| Formula | Space group | Functional | Result |
|---|---|---|---|
| H10B2N2 | Pc | r2SCAN+rVV10 | mean net atomic charge of N from Bader analysis -1.45 e; mean net atomic charge of H from Bader analysis -0.11 e; mean net atomic charge of B from Bader analysis 2.00 e |
| beta-Ta2H | C222 | r²SCAN | mean net atomic charge of Ta from Bader analysis 0.36 e; mean net atomic charge of H from Bader analysis -0.73 e |
| Hf2NbZn2 | C2/m | r²SCAN | mean net atomic charge of Hf from Bader analysis 0.90 e; mean net atomic charge of Nb from Bader analysis -0.33 e; mean net atomic charge of Zn from Bader analysis -0.73 e |
| YbPdAs | P-62m | r²SCAN | mean net atomic charge of Yb from Bader analysis 1.50 e; mean net atomic charge of Pd from Bader analysis -0.50 e; mean net atomic charge of As from Bader analysis -1.00 e |
| Na2LiMnAs2 | Ibam | r²SCAN | mean net atomic charge of Na from Bader analysis 0.82 e; mean net atomic charge of Li from Bader analysis 0.86 e; mean net atomic charge of Mn from Bader analysis 0.77 e; mean net atomic charge of As from Bader analysis -1.63 e |
| CuP3O8 | C2/m | r²SCAN | mean net atomic charge of Cu from Bader analysis 0.76 e; mean net atomic charge of P from Bader analysis 3.90 e; mean net atomic charge of O from Bader analysis -1.56 e |
| RbScGa2Cl6 | R3 | r2SCAN+rVV10 | mean net atomic charge of Rb from Bader analysis 0.87 e; mean net atomic charge of Sc from Bader analysis 2.01 e; mean net atomic charge of Ga from Bader analysis 0.76 e; mean net atomic charge of Cl from Bader analysis -0.73 e |
| SrIrAl11 | C2/m | r²SCAN | mean net atomic charge of Sr from Bader analysis 1.26 e; mean net atomic charge of Ir from Bader analysis -4.96 e; mean net atomic charge of Al from Bader analysis 0.34 e |
| Fe3IrP2 | Pmc21 | r²SCAN | mean net atomic charge of Fe from Bader analysis 0.44 e; mean net atomic charge of Ir from Bader analysis -0.31 e; mean net atomic charge of P from Bader analysis -0.50 e |
| C8H14O4 | P21/c | r2SCAN+rVV10 | mean net atomic charge of C from Bader analysis 0.52 e; mean net atomic charge of H from Bader analysis 0.04 e; mean net atomic charge of O from Bader analysis -1.17 e |
| Ta3Au4 | I4/mmm | r²SCAN | mean net atomic charge of Ta from Bader analysis 1.04 e; mean net atomic charge of Au from Bader analysis -0.78 e |
| Ba3AuZn3 | C2/m | r²SCAN | mean net atomic charge of Ba from Bader analysis 1.07 e; mean net atomic charge of Au from Bader analysis -1.24 e; mean net atomic charge of Zn from Bader analysis -0.66 e |
| AuSn2Bi | R3m | r2SCAN+rVV10 | mean net atomic charge of Au from Bader analysis -0.87 e; mean net atomic charge of Sn from Bader analysis 0.46 e; mean net atomic charge of Bi from Bader analysis -0.06 e |
| SrGaF6 | Fm-3m | r²SCAN | mean net atomic charge of Sr from Bader analysis 1.77 e; mean net atomic charge of Ga from Bader analysis 2.23 e; mean net atomic charge of F from Bader analysis -0.67 e |
| CaPb2I6 | R-3m | r2SCAN+rVV10 | mean net atomic charge of Ca from Bader analysis 1.53 e; mean net atomic charge of Pb from Bader analysis 0.99 e; mean net atomic charge of I from Bader analysis -0.58 e |
| SrSnB12 | Fm-3m | r²SCAN | mean net atomic charge of Sr from Bader analysis 1.55 e; mean net atomic charge of Sn from Bader analysis 1.23 e; mean net atomic charge of B from Bader analysis -0.23 e |
| NpAm2O6 | P-3m1 | r2SCAN+U | mean net atomic charge of Np from Bader analysis 2.61 e; mean net atomic charge of Am from Bader analysis 2.33 e; mean net atomic charge of O from Bader analysis -1.21 e |
| NaIn2NpBr6 | R3 | r2SCAN+U | mean net atomic charge of Na from Bader analysis 0.88 e; mean net atomic charge of In from Bader analysis 0.75 e; mean net atomic charge of Np from Bader analysis 1.99 e; mean net atomic charge of Br from Bader analysis -0.73 e |
| FrMnAlF6 | Imma | r2SCAN+U | mean net atomic charge of Fr from Bader analysis 0.96 e; mean net atomic charge of Mn from Bader analysis 1.66 e; mean net atomic charge of Al from Bader analysis 2.64 e; mean net atomic charge of F from Bader analysis -0.88 e |
| K3Cu2F7 | I4/mmm | r2SCAN+U | mean net atomic charge of K from Bader analysis 0.89 e; mean net atomic charge of Cu from Bader analysis 1.44 e; mean net atomic charge of F from Bader analysis -0.80 e |
| Cs2ScTe3 | Cmcm | r2SCAN+rVV10 | mean net atomic charge of Cs from Bader analysis 0.77 e; mean net atomic charge of Sc from Bader analysis 1.64 e; mean net atomic charge of Te from Bader analysis -1.06 e |
| YCo2Zn5 | Immm | r²SCAN | mean net atomic charge of Y from Bader analysis 1.67 e; mean net atomic charge of Co from Bader analysis -0.58 e; mean net atomic charge of Zn from Bader analysis -0.10 e |
| La2AgZn4Al3 | P-4m2 | r²SCAN | mean net atomic charge of La from Bader analysis 1.46 e; mean net atomic charge of Ag from Bader analysis -0.66 e; mean net atomic charge of Zn from Bader analysis -0.98 e; mean net atomic charge of Al from Bader analysis 0.56 e |
| Nd4Si2O7Se3 | I41/amd | r²SCAN | mean net atomic charge of Nd from Bader analysis 2.11 e; mean net atomic charge of Si from Bader analysis 3.31 e; mean net atomic charge of O from Bader analysis -1.61 e; mean net atomic charge of Se from Bader analysis -1.26 e |